As measured, MnMoO4 (C2/m) has a formation enthalpy of -284.8 kcal/mol (298 K, solution calorimetry). At the r²SCAN level, MnMoO4 in Pnma, no. 62 shows an E_f of -2.13 eV per atom.
At the r²SCAN level, SrScCoRuAg in I4/mmm, no. 139 shows an E_f of -0.04 eV per atom.
At the r²SCAN+rVV10 level, Bi2Ni2S5 in Cmc2_1, no. 36 shows an E_f of -0.41 eV per atom.
According to r²SCAN, Mg6As in P2_1/m, no. 11 has an E_f of -0.23 eV per atom.
At the OFR2 level, Mn2BeAl in F-43m shows an E_f of -0.16 eV per atom.
At the r²SCAN+rVV10 level, Bi2PdHfSe6 in P4/mmm, no. 123 shows an E_f of -0.43 eV per atom.
According to r²SCAN+rVV10, RuSiO5 in C2/c, no. 15 has an E_f of -1.61 eV per atom.
According to r²SCAN, MgAl2GeO6 in P2_1/c, no. 14 has an E_f of -2.80 eV per atom.